| formula | symmetry | case | theory | remark | result |
|---|---|---|---|---|---|
| CaFI | P4/nmm | - | r²SCAN | - | energy of formation -3.14 eV/atom |
| Ge₄SnS₃Se₂ | Imm2, orthorhombic | - | PBEsol | - | density 5.158 g/cm³; mean distance to the nearest neighbour 2.617 Å; lattice constant a 3.860 Å; lattice constant b 5.535 Å; lattice constant c 19.99 Å; mean distance from the Ge site to its 6 nearest neighbours 2.766 Å |
| AlCu₃ | Pmmm, orthorhombic | - | r²SCAN | - | bulk modulus 149 GPa |
| MgScCu₂ | Fm3̄m, cubic | ε_biax = +1% in the (111) plane | PBEsol | - | density of states within about 0.2 eV of the Fermi level 0.689 states/eV per atom; mean Fermi velocity 4.889 10⁵ m/s; energy relative to the unstrained cell 1.828 meV/atom; mean in-plane stress, positive in tension 1.795 GPa |
| VRh | Pm3̄m, cubic | - | r²SCAN | - | energy of formation -0.30 eV/atom |
| CoAuSn₂ | P3̄m1, trigonal | - | MACE-MPA-0 (machine-learned potential) | - | bulk modulus 98 GPa |
| Ag2Rh5 | I4/mmm | - | r²SCAN | without LO-TO splitting | top optical phonon 233 cm-1 |
| Ag₂AuSn₂ | P3m1, trigonal | - | r²SCAN+SOC | - | density of states within about 0.2 eV of the Fermi level 0.335 states/eV per atom |
| MgLaNi₂P₂ | P3̄m1, trigonal | - | r²SCAN | - | density of states within about 0.2 eV of the Fermi level 0.478 states/eV per atom; Drude plasma energy (mean over directions) 3.905 eV; Drude plasma energy (in the basal plane) 3.846 eV; Drude plasma energy (along c) 4.023 eV; resistivity times mean free path, ρλ (mean over directions) 15.23 10⁻¹⁶ Ω m²; resistivity times mean free path, ρλ (in the basal plane) 15.09 10⁻¹⁶ Ω m² |
| Zn2HgGe3As6 | C2 | - | r²SCAN | - | energy of formation -0.11 eV/atom |
| PtAl4Ge | P4/mmm | - | r²SCAN | - | energy of formation -0.51 eV/atom |
| alpha-bismuth ferrite | - | ε_biax = -3% in the (0001) plane | LAK | - | theoretical smallest direct gap 2.296 eV |
| 2H-WTe2 | P63/mmc | +2% uniaxial strain along [0001], other dimensions held | r²SCAN+rVV10 | - | energy relative to the unstrained cell 1.124 meV/atom; uniaxial stress, positive in tension 0.712 GPa |
| WMo₂Pt | P4₂/mmc, tetragonal | - | PBEsol | - | volume 15.3 Å³/atom |
| Sr2CdAsSb | Cmc21 | +0.5% biaxial strain in the (010) plane | HSE06 | - | theoretical band gap 0.96 eV |
| NbRh5 | Cmmm | +1.2% biaxial strain in the (001) plane | PBEsol | - | density of states within about 0.2 eV of the Fermi level 0.846 states/eV per atom; energy relative to the unstrained cell 5.683 meV/atom; mean in-plane stress, positive in tension 5.168 GPa |